First-principles data

We ran PET-OMat-S (machine-learned potential) on trigonal Y2LuAuZn2 (P-3m1, trigonal) and found that its average volume per atom is 22.5 Å^3/atom.